## an O vacancy with added 2 H near the interface of monoclinic HfO2(001) on amorphous SiO2, 2.0 Å into the amorphous SiO2 from interface 1
HISS results
remark: one site in one model; the passivant doesn't stay bonded at the defect; the same calculation in HSE06 missed its lab check
transition level above valence band of monoclinic HfO2 (+4/+2): 3.01 eV